DFT-r2SCAN gives Zr₂Pd₂InSb [I4̄2d] a mean atomic volume of 21 A^3/atom.
DFT-r2SCAN predicts that Ni₁₂GaSn₃ [P4/mmm] has a mean net atomic charge of Ni from Bader analysis of -0.18 e, a mean net atomic charge of Ga from Bader analysis of 0.44 e and a mean net atomic charge of Sn from Bader analysis of 0.58 e.
r²SCAN+U gives Ba2GdPuO6 [Fm-3m] a maximum sphere-projected spin moment of 6.82 μ_B.
DFT-r2SCAN predicts that Rb₂BaPuF₈ [I4̄m2] has a valence band effective density of states Nv at 300 K of 1.2e+21 cm^-3, a spacing between the uppermost valence band and the next one of like spin of 0.14 eV and an absolute energy difference between the majority- and minority-spin VBMs of 1.80 eV.